Simulation summary

bare (110)-oriented surface of rutile-structured SnO2, surface O atom (bonded to H and 2 Sn; level with the adsorbate-free surface's top heavy atom) beside reacted hexafluoroacetylacetone (enol) (split into C5HF6O2 (on Sn) and H (on O)), coverage 0.78 per nm²; r2SCAN+rVV10 (remark: other products may be lower); interatomic distance between bonded O and H atoms: 0.97 angstrom; interatomic distance between bonded O and Sn atoms: 2.12 angstrom
hydroxylated β-Ga2O3(010) surface with 5.8 terminal and 5.8 bridging OH groups per nm², surface O atom (bonded to H and Ga, and to Ti of the adsorbate; accepting an H bond from O, donating an H bond to O; 0.6 Å below the adsorbate-free surface's top heavy atom) beside the adsorbed product of the step O-H* + Ti(NMe2)4 → O-Ti(NMe2)3* + HNMe2, coverage 0.73 per nm²; r2SCAN+rVV10 (remark: the product may have lower forms); interatomic distance between bonded O and H atoms: 0.96 angstrom; interatomic distance between bonded O and Ga atoms: 2.07 angstrom; surface–adsorbate O–Ti bond length: 2.14 angstrom; d(H···A) of the H-bond accepted from O: 1.51 angstrom; H···acceptor distance of the hydrogen bond donated to O: 2.25 angstrom
SiO2(101) (α-cristobalite, single SiOH: 4.9 nm⁻²), surface O atom (bonded to H and Si, and to Al of the adsorbate; donating an H bond to Cl; 0.3 Å above the adsorbate-free surface's top heavy atom) beside intact adsorbed [AlMe2Cl]2, coverage 0.61 per nm²; r2SCAN+rVV10 (remark: partly dissociated, with a bond stretched by over 18%); interatomic distance between bonded O and H atoms: 1.00 angstrom; interatomic distance between bonded O and Si atoms: 1.68 angstrom; surface–adsorbate O–Al bond length: 1.92 angstrom; H···acceptor distance of the hydrogen bond donated to Cl: 1.98 angstrom
hydroxylated monoclinic HfO2(-111) surface (2.3 terminal OH/nm², 2.3 bridging OH/nm²), O atom (in C8H20N2OTa; bonded to H and Ta, and to Hf of the surface) of the adsorbed product of the step O-Ta(NtBu)(NEt2)2* + H2O → O-Ta(NtBu)(NEt2)(OH)* + HNEt2 (earlier: Ta(NtBu)(NEt2)3 binds at O-H and loses NEt2 as HNEt2), coverage 0.76 per nm²; r2SCAN+rVV10 (remark: the product may have lower forms); interatomic distance between bonded O and H atoms: 0.96 angstrom; interatomic distance between bonded O and Ta atoms: 2.05 angstrom; r(O_ads–Hf_surf): 2.22 angstrom; perpendicular height above the outermost heavy atom of the adsorbate-free substrate: 0.3 angstrom
AlN(10-10) with one OH adsorbed at each top-layer Al site and one H at each top-layer N site, surface O atom (bonded to H and Al, and to Mo of the adsorbate; donating an H bond to O; level with the adsorbate-free surface's top heavy atom; one of 2 alike) beside intact adsorbed MoO2Cl2, coverage 1.08 per nm²; r2SCAN+rVV10 (remark: the surface is metastable, as it has a lower form); interatomic distance between bonded O and H atoms: 0.98 angstrom; interatomic distance between bonded O and Al atoms: 1.76 angstrom; surface–adsorbate O–Mo bond length: 2.32 angstrom; H···acceptor distance of the hydrogen bond donated to O: 2.02 angstrom
a-Si2N2O with 1.7 NH2/nm², 3.4 OH/nm² and 3.4 NH/nm², surface O atom (bonded to H and Si, and to Hf of the adsorbate; donating an H bond to O; 1.3 Å below the adsorbate-free surface's top heavy atom) beside intact adsorbed Hf(OMe)4, coverage 0.85 per nm²; r2SCAN+rVV10 (remark: one small patch, and a learned potential made the glass; the surface is metastable, as it has a lower form); interatomic distance between bonded O and H atoms: 1.00 angstrom; interatomic distance between bonded O and Si atoms: 1.68 angstrom; surface–adsorbate O–Hf bond length: 2.24 angstrom; H···acceptor distance of the hydrogen bond donated to O: 1.53 angstrom
OH-terminated anatase TiO2(001) (4.7 terminal OH nm⁻²), surface O atom (bonded to H and 2 Ti; 1.1 Å below the adsorbate-free surface's top heavy atom) beside the adsorbed product of the step O-H* + TiCl4 → O-TiCl3* + HCl, coverage 0.78 per nm²; r2SCAN+rVV10 (remark: the real surface's full reconstruction is left out; the product may have lower forms); interatomic distance between bonded O and H atoms: 0.97 angstrom; d_min(O–Ti): 1.93 angstrom; length of the longest oxygen–titanium bond: 2.21 angstrom
bare α-Al2O3(0001), surface O atom (bonded to H and 3 Al; 0.1 Å below the adsorbate-free surface's top heavy atom) beside the adsorbed product of the step H2 → H* + H* (H2 dissociates at a bond to H), coverage 0.73 per nm²; r2SCAN+rVV10 (remark: the product may have lower forms); interatomic distance between bonded O and H atoms: 0.97 angstrom; d_min(O–Al): 1.89 angstrom; length of the longest oxygen–aluminum bond: 2.07 angstrom